Task: estimate the r2SCAN result for a neutral O self-interstitial (Oᵢ) in ordered Ge₀.₅Si₀.₅O₂ [C222₁, orthorhombic] (24-atom host supercell, chemical potentials taken from the elemental phases) (remark: doubtful: it includes the strain energy of another functional's geometry).
Answer: formation enthalpy 1.90 eV

Q: What does PBE+D3 give for a neutral Si-on-Ge antisite (Si_Ge) in CGeSi₂ [R3m, rhombohedral] (28-atom host supercell, chemical potentials taken from the elemental phases)?
A: The formation enthalpy is -0.42 eV.

Q: What does PET-OMat-S+D3(BJ) (machine-learned potential) give for a neutral Zr-on-Ti antisite (Zr_Ti) in S₆Ti₂Zr [P3̄m1, trigonal] (36-atom host supercell, chemical potentials taken from the elemental phases)?
A: The formation enthalpy is -0.77 eV.

Task: estimate the PBEsol result for a neutral Ti vacancy (V_Ti) in CSTi₂ [P6₃/mmc, hexagonal] (32-atom host supercell, chemical potentials taken from the elemental phases).
Answer: formation enthalpy 5.11 eV